First-principles data

Crystal, Symmetry, Case, Method, Remark, Result
gas-phase dissociative ionization e⁻ + TeMe(SMe) → TeMe + SMe⁺ + 2 e⁻, -, -, r²SCAN-D4//ωB97X-D3(BJ), not checked against measurements, 0 K thermochemical threshold energy 11.17 eV
amorphous phase of In-Ga-Zn-O with 3:1:1 cation stoichiometry, -, "In atom (bonded to 5 O at 2.07 to 2.22 Å), defect-free, melt-quenched sample 3", r²SCAN with semicore states, "such values missed their lab check, which had only other elements; a learned potential made the glass", ¹¹⁵In quadrupolar coupling constant C_Q -164 MHz
AuAl, "P21/m, #11", "off-center substitutional O at the Au site, Au site at Wyckoff position 2e, nearest neighbor is Al at 2.61 Å, cell angle β = 92°", LAK + defect scattering theory, not checked against measurements, isotropic average of the dilute-limit defect resistivity per at.% 18.2 μΩ cm per at.%
amorphous In-Ga-O with In:Ga = 2:1, -, "In atom (bonded to 5 O at 2.06 to 2.45 Å), defect-free, melt-quenched sample 1", LAK on r²SCAN geometries, "such values missed their lab check, which had only other elements; a learned potential made the glass", ¹¹⁵In quadrupolar coupling constant C_Q 260 MHz
NO on Si(100)-(2×1) with each dimer atom capped by a single F, -, molecularly adsorbed at 0.85 per nm², ωB97M-V//r²SCAN+rVV10, "not checked against measurements; at best metastable, as a reacted form is lower in r2SCAN+rVV10", E_ads (negative for stable adsorption) -0.24 eV
a-InGaZnO4, -, "Ga atom (bonded to 5 O; to 4 O without the defect; 2.45 Å from the defect) at interstitial H (charge -1; as a hydroxyl; nearest metals Ga at 2.4 Å, Ga at 2.6 Å, Zn at 2.9 Å, In at 2.9 Å and Zn at 3.0 Å)", r²SCAN, "such values missed their lab check; a learned potential made the glass; it may ionize in a larger cell; metals trap two of the electrons, and in HSE06 such forms are almost never as stable as charge +1; includes a lasting rearrangement of the glass", ⁷¹Ga QCC (C_Q) -20.3 MHz; electric-field-gradient (EFG) asymmetry η 0.36
gaseous Ir(acac)(CO)⁺, -, "doublet, cation of: (acetylacetonato)(carbonyl)iridium", ωB97X-D3(BJ), -, shortest distance from the central iridium atom to a ligand oxygen atom 1.943 Å; longest centre–ligand distance r_max(Ir–O) 1.969 Å; distance from central Ir to ligand C 1.927 Å; smallest angle subtended at iridium by its carbon and oxygen neighbours 88 deg; max. bond angle C-Ir-O 177 deg; θ_O-Ir-O 95 deg
gas-phase reaction CH3CH2OH → CH2OH + CH3, -, -, PBE0-D3(BJ), not checked against measurements, molar reaction enthalpy at 298 K 353.0 kJ/mol; reaction entropy at 298 K and 1 bar 165 J/(mol K)
CH2NH* on Si-terminated Mo5Si3(110), -, -, detailed balance with unit sticking on rev-vdW-DF2, this method missed its lab check on binding energies, "desorption rate constant at 200 °C, log10(k/s⁻¹) -5.0; desorption rate constant at 300 °C, log10(k/s⁻¹) -1.0; desorption rate constant at 400 °C, log10(k/s⁻¹) 1.8"
"Be,O-codoped wurtzite AlN with 8.33% of the cation sites occupied by Be and 8.33% of the anion sites by O", -, "zero external stress, random alloy modelled by one Al44Be4N44O4 SQS, no domain walls", r²SCAN+rVV10, not checked against measurements, elastic constant C11 368 GPa; elastic constant C12 120 GPa; elastic constant C13 98 GPa; elastic constant C33 373 GPa; elastic constant C44 117 GPa
RhAl, Pm-3m, Ti on Al's site, LAK + defect scattering theory, not checked against measurements, dilute-limit defect resistivity per at.% 10.3 μΩ cm per at.%
N on O's site in amorphous In-Ga oxide (In:Ga = 3:1), -, "at an O site originally bonded to Ga at 1.93 Å, Ga at 1.93 Å, In at 2.13 Å, Fermi level at the conduction band minimum, against ½N2 and ½O2", DD-PBE0, "a learned potential made the glass; not checked against measurements, and a related check on crystals missed; a single hole may be bound too weakly; one site in one model", formation energy of the defect in the 0 charge state 4.52 eV
amorphous Ga2O3, -, "O atom (bonded to 4 Ga; 3.08 Å from the defect) at an O vacancy holding two H (charge +2; as one H on metal and a hydroxyl; the missing O was bonded to 3 Ga; nearest metals Ga at 1.8 Å, Ga at 1.9 Å, Ga at 2.2 Å, Ga at 2.8 Å and Ga at 2.9 Å)", LAK on r²SCAN geometries, such values missed their lab check; a learned potential made the glass, ¹⁷O C_Q -2.07 MHz
one Ni atom on free-standing monolayer 1H-TaS2 with O in place of one S of the upper face, -, -, rev-vdW-DF2, not checked against measurements, "activation energy for passing through the sheet from above, starting from the landing site 1.99 eV; penetration barrier from below, relative to the landing site 2.47 eV"
*Al(CH3)2Br → *Al(CH3)2 + *Br over Mo(110), -, -, harmonic transition-state theory on r²SCAN+rVV10//rev-vdW-DF2, the same calculation in rev-vdW-DF2 missed its lab check on barriers; an earlier saddle may be higher; a reactant or product has no intact minimum, "log10 of the reverse rate constant in s⁻¹ at 300 °C, per site at unit coverages 10.3"
the reaction CH2CHCCH2* → CH2CCHCH* + H* on Ru(10-15), -, -, rev-vdW-DF2, not checked against measurements, reaction energy with each species adsorbed separately -0.35 eV